Simulation summary

clean Rh(111), ordered monolayer of the phosphonic acid C11H25O3P (R-PO(OH)2 → RPO3H* + ½ H2, R = undecyl), molecular coverage 4.6 nm⁻², 2 per periodic cell by optB88-vdW on rev-vdW-DF2 geometries (remark: not checked against measurements) => energy change per molecule on reaction of the gas with the uncoated surface (negative if energy is released) -2.83 eV
clean Al(111), ordered monolayer of the thiol C4H10S (R-SH → RS* + ½ H2, R = butyl), molecular coverage 4.15 nm⁻², 2 per periodic cell by rev-vdW-DF2 (remark: not checked against measurements; a thicker slab binds a little more weakly) => energy change per molecule on reaction of the gas with the uncoated surface (negative if energy is released) -1.48 eV, ΔE_rxn per unit area (vs uncoated surface + gas, negative if exothermic) -6.1 eV/nm²
clean Ni(111), ordered monolayer of the carboxylic acid C13H23F3O2 (R-COOH → RCOO* + ½ H2, R = 12,12,12-trifluorododecyl), molecular coverage 3.85 nm⁻², 1 per periodic cell by BEEF-vdW on rev-vdW-DF2 geometries (remark: not checked against measurements) => energy change per molecule on reaction of the gas with the uncoated surface (negative if energy is released) -1.29 eV, substrate work function before coating 5.28 eV
bare WC(0001), ending in W, ordered monolayer of the phosphonic acid C12H27O3P (R-PO(OH)2 → RPO3H* + ½ H2, R = dodecyl), molecular coverage 3.42 nm⁻², 1 per periodic cell by rev-vdW-DF2 (remark: not checked against measurements) => energy change per molecule on reaction of the gas with the uncoated surface (negative if energy is released) -3.52 eV, ΔE_rxn per unit area (vs uncoated surface + gas, negative if exothermic) -12.0 eV/nm², substrate work function before coating 5.12 eV
bare Mo(110), ordered monolayer of the carboxylic acid C8H8O2 (R-COOH → RCOO* + ½ H2, R = benzyl), 4.09 molecules per nm², 2 per cell by r2SCAN+rVV10 on rev-vdW-DF2 geometries (remark: not checked against measurements; a carboxylate has bent over, and binds through its carbon too) => energy change per molecule on reaction of the gas with the uncoated surface (negative if energy is released) -2.85 eV
bare (10-10) surface of AlN, ordered monolayer of the thiol C11H22S (R-SH → RS* + H*, R = undec-10-enyl, H* on a surface anion), molecular coverage 2.59 nm⁻², 2 per periodic cell by r2SCAN+rVV10 on rev-vdW-DF2 geometries (remark: not checked against measurements) => energy change per molecule on reaction of the gas with the uncoated surface (negative if energy is released) -3.98 eV
clean Pt(111), ordered monolayer of the carboxylic acid C12H24O2 (R-COOH → RCOO* + ½ H2, R = undecyl), molecular coverage 5 nm⁻², 1 per periodic cell by optB88-vdW on rev-vdW-DF2 geometries (remark: not checked against measurements) => energy change per molecule on reaction of the gas with the uncoated surface (negative if energy is released) -1.52 eV
bare Ir(111), ordered monolayer of the alcohol C4H10O (R-OH → RO* + ½ H2, R = butyl), 3.93 molecules per nm², 1 per cell by optB88-vdW on rev-vdW-DF2 geometries (remark: not checked against measurements; a thicker slab probably binds a little more strongly) => energy change per molecule on reaction of the gas with the uncoated surface (negative if energy is released) -0.44 eV
(-111) face of bare monoclinic HfO₂, ordered monolayer of the carboxylic acid C7HF5O2 (R-COOH → RCOO* + H*, R = pentafluorophenyl, H* on a surface anion), molecular coverage 2.29 nm⁻², 1 per periodic cell by BEEF-vdW on rev-vdW-DF2 geometries (remark: not checked against measurements) => energy change per molecule on reaction of the gas with the uncoated surface (negative if energy is released) -2.50 eV
clean Ta(110), ordered monolayer of the alkyne C8H6 (R-C≡CH → RCC* + ½ H2, R = phenyl), molecular coverage 4.35 nm⁻², 2 per periodic cell by optB88-vdW on rev-vdW-DF2 geometries (remark: not checked against measurements) => energy change per molecule on reaction of the gas with the uncoated surface (negative if energy is released) -4.20 eV
pristine α-Al₂O₃(1-102), ordered monolayer of the carboxylic acid C5H10O2 (R-COOH → RCOO* + H*, R = butyl, H* on a surface anion), molecular coverage 2.74 nm⁻², 2 per periodic cell by r2SCAN+rVV10 on rev-vdW-DF2 geometries (remark: not checked against measurements) => energy change per molecule on reaction of the gas with the uncoated surface (negative if energy is released) -3.46 eV
bare (110) surface of RuAl, ordered monolayer of the amine C18H39N (R-NH2 → RNH2*, R = octadecyl), molecular coverage 3.99 nm⁻², 1 per periodic cell by rev-vdW-DF2 (remark: not checked against measurements; r2SCAN+rVV10's magnetism here may be an artefact) => energy change per molecule on reaction of the gas with the uncoated surface (negative if energy is released) -2.50 eV, ΔE_rxn per unit area (vs uncoated surface + gas, negative if exothermic) -10.0 eV/nm², substrate work function before coating 4.97 eV